DFT results

compound  symmetry  method  DOS near EF (about ±0.4 eV) [states/eV per atom]
ZrRh26  Fm-3m  GGA-PBEsol  1.300